{"compound": "scandium sesquioxide", "space_group": "R3m", "method": "GGA-PBEsol", "lowest zone-centre optic mode frequency (negative when imaginary) [1/cm]": 137.3, "average high-frequency dielectric constant": 4.726, "zero-frequency electronic refractive index (directional average)": 2.174, "ne − no": -0.062, "experimental value": "Sc2O3 (Ia-3): electronic permittivity 4 (square of refractive index); Sc2O3 (cubic, Ia-3): refractive index 1.9943 (at 589 nm)"}
{"compound": "ordered Mg0.5Zn0.5Se", "space_group": "P-6m2", "system": "uniaxial strain ∥ [0001]: +2%", "method": "DFT-LDA", "lowest zone-centre optic mode frequency (negative when imaginary) [1/cm]": -103.0}
{"compound": "CH3F2NOS", "space_group": "P-1", "system": "at 2 GPa", "method": "PET-OMAD-S+D3(BJ) (machine-learned potential)", "lowest zone-centre optic mode frequency (negative when imaginary) [1/cm]": 73.37}
{"compound": "carbon ditelluride", "space_group": "Cmce", "method": "HSE06+D3", "lowest zone-centre optic mode frequency (negative when imaginary) [1/cm]": 17.68}
{"compound": "Mo4Al", "space_group": "I4/m", "method": "EAM (force field)", "lowest zone-centre optic mode frequency (negative when imaginary) [1/cm]": 146.6}
{"compound": "Bi3RuTi2O9", "space_group": "C2/m", "method": "PET-OMat-S (machine-learned potential)", "lowest zone-centre optic mode frequency (negative when imaginary) [1/cm]": -217.8}
{"compound": "La4Ta2O11", "space_group": "P-1", "method": "SevenNet-l3i5 (machine-learned potential)", "lowest zone-centre optic mode frequency (negative when imaginary) [1/cm]": 42.01}
{"compound": "ZnWSe4", "space_group": "P2/c", "method": "GGA-PBEsol", "lowest zone-centre optic mode frequency (negative when imaginary) [1/cm]": 18.35}
{"compound": "ScInGaNiO6", "space_group": "R3", "method": "PET-OMat-S (machine-learned potential)", "lowest zone-centre optic mode frequency (negative when imaginary) [1/cm]": 139.7}
{"compound": "CaZnSe2", "space_group": "I-42d", "method": "GGA-PBEsol", "lowest zone-centre optic mode frequency (negative when imaginary) [1/cm]": 55.68, "average high-frequency dielectric constant": 6.653, "zero-frequency electronic refractive index (directional average)": 2.579}
{"compound": "ScGeIO6", "space_group": "P312", "method": "MACE-MPA-0 (machine-learned potential)", "lowest zone-centre optic mode frequency (negative when imaginary) [1/cm]": -120.4}
{"compound": "Pd6Au5Cd", "space_group": "P2/m", "method": "r²SCAN", "lowest zone-centre optic mode frequency (negative when imaginary) [1/cm]": 39.11}
{"compound": "MoRu5Si4", "space_group": "P4/mmm", "method": "HSE", "lowest zone-centre optic mode frequency (negative when imaginary) [1/cm]": 35.43}
{"compound": "Ba2Ag2Te2Se", "space_group": "C2/m", "method": "MACE-MPA-0+D3(BJ) (machine-learned potential)", "lowest zone-centre optic mode frequency (negative when imaginary) [1/cm]": 37.16}
{"compound": "EuPt", "space_group": "P63/mmc", "method": "GGA-PBEsol", "lowest zone-centre optic mode frequency (negative when imaginary) [1/cm]": 86.37}
{"compound": "C4Te6", "space_group": "P21/c", "system": "at 8 GPa", "method": "r2SCAN+D3(BJ)", "lowest zone-centre optic mode frequency (negative when imaginary) [1/cm]": 36.24}
{"compound": "Ta3BC3", "space_group": "Imm2", "method": "PET-OMat-S (machine-learned potential)", "lowest zone-centre optic mode frequency (negative when imaginary) [1/cm]": 72.77}
{"compound": "BaCF", "space_group": "C2/m", "method": "N12", "lowest zone-centre optic mode frequency (negative when imaginary) [1/cm]": 54.44}
{"compound": "Co3Ni5Si4", "space_group": "P3m1", "method": "SevenNet-l3i5 (machine-learned potential)", "lowest zone-centre optic mode frequency (negative when imaginary) [1/cm]": 75.29}
{"compound": "Zn2SbPO6", "space_group": "Cmcm", "method": "PET-OMat-S (machine-learned potential)", "lowest zone-centre optic mode frequency (negative when imaginary) [1/cm]": -45.20}
{"compound": "Ca2GeS3", "space_group": "C2/c", "method": "SevenNet-l3i5 (machine-learned potential)", "lowest zone-centre optic mode frequency (negative when imaginary) [1/cm]": -65.10}
{"compound": "L12 TiPd3", "space_group": "Pm-3m", "method": "r²SCAN", "lowest zone-centre optic mode frequency (negative when imaginary) [1/cm]": 138.2}
{"compound": "LaPdGaSi", "space_group": "Cmcm", "method": "MACE-MPA-0 (machine-learned potential)", "lowest zone-centre optic mode frequency (negative when imaginary) [1/cm]": 59.96}
{"compound": "C5H12Cl2N4OZn", "space_group": "P-1", "system": "at 1.5 GPa", "method": "PET-OMat-S+D3(BJ) (machine-learned potential)", "lowest zone-centre optic mode frequency (negative when imaginary) [1/cm]": 53.54}